DFT results

formula  symmetry  case  functional  remark  ω_max(Γ) [cm⁻¹]
PdGa2  Fm-3m  -  r²SCAN  without LO-TO splitting  178
GaAl4P2As3  I-4m2  +1.5% uniaxial strain along [110], other dimensions held  r²SCAN  without LO-TO splitting  432
NaBaYWO6  F-43m  -  MACE-MPA-0 (machine-learned potential)  without LO-TO splitting  829
TiClI3  P63mc  -  HSE06+D3  without LO-TO splitting  472
Cs2TeO3  P321  -  r²SCAN+D3(BJ)  without LO-TO splitting  767
Fr2PdH6  Fm-3m  at 4 GPa  PBEsol  without LO-TO splitting  1981
CaCu2GeSi  I4mm  -  MACE-MPA-0 (machine-learned potential)  without LO-TO splitting  321
Be2SeTe  I-42d  -  LDA  without LO-TO splitting  585
MgVFe4  F-43m  on the lattice of MgTiFe4  PBEsol  doubtful; without LO-TO splitting  395
Sn3PbSi2  Imm2  -  PBEsol  without LO-TO splitting  317
MnSTe  F-43m  on the lattice of ReSTe  PET-OMat-S (machine-learned potential)  without LO-TO splitting  385
Li2ScBiTe4  P2/m  on the lattice of Li2YBiTe4  HSE06  without LO-TO splitting  227